Simulation summary

Crystal & Case & Functional & Remark & Permeation barrier (highest point on the lowest-barrier path through the glass, relative to the free gas) [eV] & E$_a$ for diffusion (highest transition state on the easiest route through the glass vs. the most stable site) [eV] \\
\hline
bond-switch-generated a-SiO$_2$ of normal density & one NH3 molecule, closest guest–host pair H···O at 1.87 Å, in one cell's bottleneck, bounded by a ring of 7 Si plus 7 O and centred 2.23 Å from the nearest atom of the glass without the guest & PBE0-D3(BJ) on r2SCAN+rVV10 geometries & not checked against measurements; the glass is a bond-switching model; a lower path may be missing & 0.42 & 1.02 \\